DFT results

When ZrFe6Sn6 (space group P6/mmm) is calculated with DFT-PBE, the formation energy per atom is -0.1 eV per atom.

We ran DFT-PBE on Cd2InSbO2 (space group I4/mmm) (at 7.5 GPa) and found that its calculated energy band gap is 0.0 eV.

When WZ indium arsenide (fixed InP cell) is calculated with DFT-PBE, the mean nearest-neighbour distance is 2.579 Å and the average of the 4 shortest interatomic distances from the As site is 2.580 Å.

We ran PET-OMat-S (machine-learned potential) on ZrNiGe2Si2 (space group F222) and found that its formation energy per atom is -0.1 eV per atom.